Simulation summary

formula & case & method & remark & result \\
\hline
OH on the fluorinated rutile GeO$_2$(110) surface carrying 5.6 terminal and 5.6 bridging F atoms per nm² & intact molecule, surface coverage 0.93 nm^-2 & r²SCAN+rVV10 & - & deformation energy of the surface 0.02 eV; adsorbate contribution to the deformation energy 0.00 eV; interaction energy between the deformed adsorbate and the deformed surface -0.34 eV; nonlocal vdW term of the adsorption energy -0.09 eV; change in zero-point vibrational energy on adsorption 0.05 eV; maximum harmonic frequency of the adsorbate 3670 cm-1 \\
Mo(CO)6 on the bare (110) surface of rutile SnO2 & associative (non-dissociative) adsorption at 0.78 nm⁻² & r²SCAN+rVV10 & - & deformation energy of the surface 0.08 eV; adsorbate contribution to the deformation energy 0.17 eV; interaction energy between the deformed adsorbate and the deformed surface -1.40 eV; nonlocal vdW term of the adsorption energy -0.51 eV \\
AlEt3 adsorbed on bare wurtzite ZnO(10-10) & coverage 0.75 per nm², intact & r²SCAN+rVV10 & - & deformation energy of the surface 0.74 eV; adsorbate contribution to the deformation energy 1.41 eV; interaction energy between the deformed adsorbate and the deformed surface -5.09 eV; nonlocal vdW term of the adsorption energy -0.64 eV \\
N$_2$O on clean monoclinic HfO$_2$(001) & intact molecule, surface coverage 0.95 nm^-2 & r²SCAN+rVV10 & the surface is metastable, as it has a lower form & deformation energy of the surface 1.68 eV; adsorbate contribution to the deformation energy 3.77 eV; interaction energy between the deformed adsorbate and the deformed surface -6.21 eV; nonlocal vdW term of the adsorption energy -0.28 eV; change in zero-point vibrational energy on adsorption 0.05 eV; maximum harmonic frequency of the adsorbate 1493 cm-1 \\
WCl$_5$ on hydroxylated bixbyite Y$_2$O$_3$(111) with 3.1 bridging OH per nm² & intact molecule, surface coverage 0.52 nm^-2 & r²SCAN+rVV10 & at best metastable, as a reacted form is lower in r2SCAN+rVV10; a bond of the surface opens & deformation energy of the surface 2.41 eV; adsorbate contribution to the deformation energy 1.88 eV; interaction energy between the deformed adsorbate and the deformed surface -8.42 eV; nonlocal vdW term of the adsorption energy -0.55 eV; change in zero-point vibrational energy on adsorption 0.03 eV; maximum harmonic frequency of the adsorbate 370 cm-1 \\
RuCp2 adsorbed on Pt(111), with a quarter layer of O in fcc hollows (2×2) & intact molecule, surface coverage 0.94 nm^-2 & r²SCAN+rVV10 & the program warned about an electronic state; partly dissociated, with a bond stretched by over 18%; a bond of the surface opens & deformation energy of the surface 2.68 eV; adsorbate contribution to the deformation energy 6.13 eV; interaction energy between the deformed adsorbate and the deformed surface -10.47 eV; nonlocal vdW term of the adsorption energy -1.01 eV \\
SiH(NMe2)3 adsorbed on bare β-Si3N4(0001) & intact molecule, surface coverage 0.67 nm^-2 & r²SCAN+rVV10 & the surface is metastable, as it has a lower form; at best metastable, as a reacted form is lower in r2SCAN+rVV10 & deformation energy of the surface 0.88 eV; adsorbate contribution to the deformation energy 1.83 eV; interaction energy between the deformed adsorbate and the deformed surface -6.08 eV; nonlocal vdW term of the adsorption energy -0.72 eV \\
HNMe2 adsorbed on InP(100)-(2×2), ending in P dimers with one H each & intact molecule, surface coverage 0.72 nm^-2 & r²SCAN+rVV10 & - & deformation energy of the surface 0.22 eV; adsorbate contribution to the deformation energy 0.03 eV; interaction energy between the deformed adsorbate and the deformed surface -0.91 eV; nonlocal vdW term of the adsorption energy -0.30 eV \\